Calculated properties

When (cyclopentadienyl)tris(dimethylamido)hafnium adsorbed on a full inhibitor layer of acetylacetone (enol) (bound by Hacac + OH* → C5H7O2* + H2O; 3.3 per nm²) on amorphous HfO2 with 6.7 OH per nm² (1.19 nm² cell) is calculated with transition-state theory on ωB97M-V//r²SCAN+rVV10 (remark: not checked against measurements; one patch of a glass that a learned potential made; with estimated vibrations), the log10(k$_{des}$/s⁻¹) for molecular desorption at 150 °C is 9.9, the log10(k$_{des}$/s⁻¹) for molecular desorption at 250 °C is 11.7 and the log10(k$_{des}$/s⁻¹) for molecular desorption at 350 °C is 12.9.
When bis(tert-butylimido)bis(dimethylamido)molybdenum adsorbed on a full inhibitor layer of (dimethylamino)trimethylsilane (bound by SiMe3(NMe2) + H* → SiC3H9* + C2H7N; 2.8 per nm²) on a-SiO$_{2}$ with an OH site density of 4.1 sites/nm² (supercell area of 1.45 nm²) is calculated with transition-state theory on optB88-vdW//r²SCAN+rVV10 (remark: not checked against measurements; one patch of a glass that a learned potential made; the slab has a lower form; with estimated vibrations), the log10(k$_{des}$/s⁻¹) for molecular desorption at 150 °C is 9.0, the log10(k$_{des}$/s⁻¹) for molecular desorption at 250 °C is 11.1 and the log10(k$_{des}$/s⁻¹) for molecular desorption at 350 °C is 12.5.
We ran transition-state theory on rev-vdW-DF2//r²SCAN+rVV10 on methoxo(methyl)bis(methylcyclopentadienyl)hafnium adsorbed on a full inhibitor layer of bis(dimethylamino)dimethylsilane (bound by SiMe2(NMe2)2 → SiC6H17N2* + ½ H2; 1.9 per nm²) on pristine Ru(0001) (supercell area of 1.57 nm²) (remark: not checked against measurements; with estimated vibrations) and found that its log10(k$_{des}$/s⁻¹) for molecular desorption at 150 °C is 11.7.
We ran transition-state theory on rev-vdW-DF2//r²SCAN+rVV10 on tricarbonyl(trimethylenemethane)ruthenium adsorbed on a full inhibitor layer of dichlorodimethylsilane (bound by SiMe2Cl2 + H* → SiC2H6Cl* + HCl; 2.6 per nm²), less one molecule per cell, on amorphous Si3N4 with 4.3 NH2 and 4.3 NH per nm² (1.16 nm² cell) (remark: not checked against measurements; one patch of a glass that a learned potential made; the slab has a lower form; with estimated vibrations) and found that its log10(k$_{des}$/s⁻¹) for molecular desorption at 150 °C is 12.7.
When HfCl4 adsorbed on a full inhibitor layer of pivalic acid (bound by tBuCOOH → C5H9O2* + ½ H2; 3.4 per nm²) on pristine Cu(111) (supercell area of 1.48 nm²) is calculated with transition-state theory on optB88-vdW//r²SCAN+rVV10 (remark: not checked against measurements; with estimated vibrations), the log10(k$_{des}$/s⁻¹) for molecular desorption at 150 °C is 12.3.
We ran transition-state theory on optB88-vdW//r²SCAN+rVV10 on tricarbonyl(cycloheptatriene)molybdenum adsorbed on a full inhibitor layer of aniline (bound by aniline + OH* → C6H6N* + H2O; 4.5 per nm²) on a-Al$_{2}$O$_{3}$ with an OH site density of 7.2 sites/nm² (supercell area of 1.11 nm²) (remark: not checked against measurements; one patch of a glass that a learned potential made; the slab has a lower form; with estimated vibrations) and found that its log10(k$_{des}$/s⁻¹) for molecular desorption at 150 °C is 10.5, its log10(k$_{des}$/s⁻¹) for molecular desorption at 250 °C is 11.9 and its log10(k$_{des}$/s⁻¹) for molecular desorption at 350 °C is 12.9.
We ran transition-state theory on optB88-vdW//r²SCAN+rVV10 on tetrakis(ethylmethylamido)hafnium adsorbed on a full inhibitor layer of ethanol (bound by EtOH → C2H5O* + ½ H2; 6.7 per nm²) on pristine W(110) (supercell area of 1.48 nm²) (remark: not checked against measurements; with estimated vibrations) and found that its log10(k$_{des}$/s⁻¹) for molecular desorption at 150 °C is 9.9 and its log10(k$_{des}$/s⁻¹) for molecular desorption at 250 °C is 11.9.